DFT results

When a sheet of HfZr2TiS8 in Pm (1 layer) is calculated with HSE06+D3, the ionization potential is 6.86 eV.
We ran DFT-r2SCAN on the Ag₂HgGeSe₂Te₂ (110) surface in Fmm2 (thickness t = 15.3 Å) and found that its ionization potential is 5.34 eV.
We ran DFT-r2SCAN on the Cs₂PdHgCl₆ (100) surface in I4/mmm (thickness t = 11.1 Å) and found that its ionization potential is 6.20 eV.
When a two-dimensional (2D) nanosheet of UO₂F₂ (uranyl difluoride) in R3̄m (4 layers thick) is calculated with r²SCAN+D3(BJ), the ionization potential is 9.13 eV.
We ran DFT (LDA) on a two-dimensional (2D) nanosheet of α-stannous oxide in P4/nmm (2 layers thick) and found that its ionization potential is 4.77 eV. In experiments on SnO (P4/nmm), the ionisation energy is 4.65 eV (film, p-type, measured in air, photoelectron spectroscopy in air).
When the ordered Cd₀.₂₅Zn₀.₇₅Se₀.₅Te₀.₅ (112̄0) surface in R3m (thickness t = 8.4 Å) is calculated with vdW-DF3-opt1, the ionization potential is 5.59 eV.
When the (11-20) surface of GaAlPAs in P3m1 (5.9 Å film) is calculated with DFT-PBEsol, the ionization potential is 5.51 eV.
We ran DFT-r2SCAN on the CuAl₂Se₃I (010) surface in Cm (thickness t = 9.7 Å) and found that its ionization potential is 5.18 eV.
When the ordered Ba₀.₅Sr₀.₅ZrO₃ (100) surface in I4̄2m (thickness t = 8.7 Å) is calculated with DFT-PBEsol, the ionization potential is 5.81 eV.
When the SrCu₂Se₂ (112̄0) surface in P3̄m1 (thickness t = 4.1 Å) is calculated with DFT-HSE06, the ionization potential is 4.41 eV.
We ran rVV10 on a two-dimensional (2D) nanosheet of Ag₂TeI₆ in P3̄1m (1 ML) and found that its ionization potential is 5.91 eV.
We ran DFT-PBEsol on the ordered Cd₀.₆Zn₀.₄Se₀.₄Te₀.₆ (112̄0) surface in R3m (thickness t = 6.5 Å) and found that its ionization potential is 5.38 eV.
We ran HSE03 on the LiBiF₄ (101) surface in I4₁/a (thickness t = 14.3 Å) and found that its ionization potential is 7.64 eV.
When the (100) surface of BaH2TeO2F4 in Pmn21 (16.4 Å film) is calculated with HISS, the ionization potential is 8.40 eV.
We ran DFT (LDA) on the ZrPbO₄ (110) surface in I4₁md (thickness t = 9.8 Å) and found that its ionization potential is 7.92 eV.
We ran DFT-PBEsol on the Ba₂Zr₃O₈ (110) surface in C2/m (thickness t = 11.5 Å) and found that its ionization potential is 5.10 eV.